First-principles data

MgZn3Si4N8 (P1); PBE+D3(BJ) (remark: doubtful: it includes the strain energy of another functional's geometry); energy of mixing from MgSiN2 and ZnSiN2 in the Pna21 structure: -1.183 meV/atom